First-principles data

WAlO4 [Cmmm], -4.5% uniaxial strain along [001] by HSE => calculated band gap 0.00 eV
PbBeSb$_{2}$ [I$\bar{4}$2d], +1% (100) biaxial strain by AM05 => density of states within about 0.2 eV of the Fermi level 0.145 states/eV per atom, energy relative to the unstrained cell 1.139 meV/atom, mean in-plane stress, positive in tension 0.647 GPa
Ge3C [P-4m2] by GGA-PBEsol => density of states within about 0.4 eV of the Fermi level 0.141 states/eV per atom, energy of mixing from Ge and C in the Fd-3m structure 527.6 meV/atom
CdB2TiO6 [R-3] by r²SCAN => static dielectric constant 15.5